Computed values

DFT (PBEsol) gives Mo2CoNi2Si4 (Imm2, no. 44) an incompressibility of 191 GPa.